| Compound | Symmetry | Theory | Result |
|---|---|---|---|
| Ga2Mg2Se5 | P-3m1 | r²SCAN+rVV10 | mean Bader effective charge Q_B of Mg 1.68 e; mean Bader effective charge Q_B of Ga 1.08 e; mean Bader effective charge Q_B of Se -1.10 e |
| AlBLa2Pt6 | I4mm | r2SCAN | mean Bader effective charge Q_B of La 1.73 e; mean Bader effective charge Q_B of Pt -0.98 e; mean Bader effective charge Q_B of Al 2.14 e; mean Bader effective charge Q_B of B 0.30 e |
| CrRhPt2 | P4/mmm | r2SCAN | mean Bader effective charge Q_B of Cr 1.14 e; mean Bader effective charge Q_B of Rh -0.09 e; mean Bader effective charge Q_B of Pt -0.52 e |
| AgCa3O4 | Pm-3m | r2SCAN | mean Bader effective charge Q_B of Ag 0.77 e; mean Bader effective charge Q_B of Ca 1.54 e; mean Bader effective charge Q_B of O -1.35 e |
| Pd4Zn3Si | I4/mmm | r2SCAN | mean Bader effective charge Q_B of Pd -0.52 e; mean Bader effective charge Q_B of Zn 0.50 e; mean Bader effective charge Q_B of Si 0.57 e |
| Au2BaIn | P63/mmc | r2SCAN | mean Bader effective charge Q_B of Ba 1.35 e; mean Bader effective charge Q_B of Au -0.88 e; mean Bader effective charge Q_B of In 0.41 e |
| PdPtTi2 | P4/mmm | r2SCAN | mean Bader effective charge Q_B of Ti 1.34 e; mean Bader effective charge Q_B of Pd -1.06 e; mean Bader effective charge Q_B of Pt -1.63 e |
| GaHf2Mn | P4/mmm | r2SCAN | mean Bader effective charge Q_B of Hf 1.15 e; mean Bader effective charge Q_B of Mn -1.13 e; mean Bader effective charge Q_B of Ga -1.17 e |
| P2Se3TeY6 | C2/m | r2SCAN | mean Bader effective charge Q_B of Y 1.74 e; mean Bader effective charge Q_B of P -2.15 e; mean Bader effective charge Q_B of Te -1.46 e; mean Bader effective charge Q_B of Se -1.56 e |
| C15 LaOs2 | - | r2SCAN | mean Bader effective charge Q_B of La 1.41 e; mean Bader effective charge Q_B of Os -0.70 e |
| La3Rh7Pd2 | R-3m | r2SCAN | mean Bader effective charge Q_B of La 1.49 e; mean Bader effective charge Q_B of Rh -0.53 e; mean Bader effective charge Q_B of Pd -0.38 e |
| B6HfZr2 | P6/mmm | r2SCAN | mean Bader effective charge Q_B of Hf 1.68 e; mean Bader effective charge Q_B of Zr 1.64 e; mean Bader effective charge Q_B of B -0.83 e |
| GePd2Y2 | C2/c | r2SCAN | mean Bader effective charge Q_B of Y 1.66 e; mean Bader effective charge Q_B of Pd -1.12 e; mean Bader effective charge Q_B of Ge -1.07 e |
| NaTiSe2 | R-3m | r2SCAN | mean Bader effective charge Q_B of Na 0.85 e; mean Bader effective charge Q_B of Ti 1.63 e; mean Bader effective charge Q_B of Se -1.24 e |
| NiO8Re2 | C2/m | r²SCAN+U+rVV10 | mean Bader effective charge Q_B of Ni 1.51 e; mean Bader effective charge Q_B of Re 2.97 e; mean Bader effective charge Q_B of O -0.93 e |
| Ca2PtZn3 | P63/mmc | r2SCAN | mean Bader effective charge Q_B of Ca 1.32 e; mean Bader effective charge Q_B of Pt -1.65 e; mean Bader effective charge Q_B of Zn -0.33 e |
| Mn2Pd8Sb | C2/m | r2SCAN | mean Bader effective charge Q_B of Mn 0.91 e; mean Bader effective charge Q_B of Pd -0.31 e; mean Bader effective charge Q_B of Sb 0.64 e |
| Ca2NiZn2 | Ibam | r2SCAN | mean Bader effective charge Q_B of Ca 1.36 e; mean Bader effective charge Q_B of Ni -0.79 e; mean Bader effective charge Q_B of Zn -0.96 e |
| Pd3Rh3V2 | Pmmm | r2SCAN | mean Bader effective charge Q_B of V 1.28 e; mean Bader effective charge Q_B of Rh -0.42 e; mean Bader effective charge Q_B of Pd -0.43 e |
| Mg3Pd | Cmcm | r2SCAN | mean Bader effective charge Q_B of Mg 1.28 e; mean Bader effective charge Q_B of Pd -3.84 e |
| CsMgInAs2 | C2/m | r²SCAN+rVV10 | mean Bader effective charge Q_B of Cs 0.76 e; mean Bader effective charge Q_B of Mg 1.60 e; mean Bader effective charge Q_B of In 0.69 e; mean Bader effective charge Q_B of As -1.52 e |
| La2PdPt2Sn3Yb | Amm2 | r2SCAN | mean Bader effective charge Q_B of La 1.50 e; mean Bader effective charge Q_B of Yb 1.46 e; mean Bader effective charge Q_B of Pd -0.99 e; mean Bader effective charge Q_B of Pt -1.57 e; mean Bader effective charge Q_B of Sn -0.11 e |
| Au5Ba12In | Immm | r2SCAN | mean Bader effective charge Q_B of Ba 0.88 e; mean Bader effective charge Q_B of Au -1.58 e; mean Bader effective charge Q_B of In -2.12 e |
| hexagonal perovskite BaNiO3 | - | r²SCAN+U | mean Bader effective charge Q_B of Ba 1.65 e; mean Bader effective charge Q_B of Ni 1.48 e; mean Bader effective charge Q_B of O -1.04 e |
| CaIn5Ni | P4/mmm | r2SCAN | mean Bader effective charge Q_B of Ca 1.27 e; mean Bader effective charge Q_B of Ni -0.53 e; mean Bader effective charge Q_B of In -0.15 e |
| CrCs2I6Li | P-3m1 | r²SCAN+U+rVV10 | mean Bader effective charge Q_B of Cs 0.84 e; mean Bader effective charge Q_B of Li 0.90 e; mean Bader effective charge Q_B of Cr 1.27 e; mean Bader effective charge Q_B of I -0.64 e |
| CuAu9In2 | P4/mmm | r2SCAN | mean Bader effective charge Q_B of Cu 0.41 e; mean Bader effective charge Q_B of Au -0.25 e; mean Bader effective charge Q_B of In 0.92 e |
| NiSc3Y3 | C2/m | r2SCAN | mean Bader effective charge Q_B of Y 0.80 e; mean Bader effective charge Q_B of Sc 0.26 e; mean Bader effective charge Q_B of Ni -3.00 e |
| Ag3Ga7Zn | C2/m | r2SCAN | mean Bader effective charge Q_B of Ag -0.18 e; mean Bader effective charge Q_B of Zn -0.02 e; mean Bader effective charge Q_B of Ga 0.08 e |
| S12Ti7 | P-1 | r2SCAN | mean Bader effective charge Q_B of Ti 1.78 e; mean Bader effective charge Q_B of S -1.04 e |
| Ir2Se5Sn | P2/m | r²SCAN+rVV10 | mean Bader effective charge Q_B of Sn 1.11 e; mean Bader effective charge Q_B of Ir 0.11 e; mean Bader effective charge Q_B of Se -0.27 e |
| BiPd3 | I4/mmm | r2SCAN | mean Bader effective charge Q_B of Pd -0.21 e; mean Bader effective charge Q_B of Bi 0.63 e |